Simulation summary

HSE predicts that PbLaPSe (R3m, rhombohedral) has a conduction-band effective mass of 0.50 m0.
r2SCAN+rVV10 gives C₂BrNO (P1̄, triclinic) (constrained to the C₂ClNO lattice) a conduction-band effective mass of 2.01 m0.
r²SCAN gives WTeO₆ (Cmmm, orthorhombic) a conduction-band effective mass of 0.38 m0.
r2SCAN-L gives SrMg₂Ta₂O₈ (R3m, rhombohedral) a conduction-band effective mass of 0.52 m0.